At the r²SCAN level, SrCaS₆ in P-4 shows a mean electronic relative permittivity of 6.039 and a long-wavelength refractive index (mean over directions) of 2.458. According to GGA-PBEsol, NaInSe2 in C2 (remark: doubtful) has a mean electronic relative permittivity of 6.856 and a long-wavelength refractive index (mean over directions) of 2.618.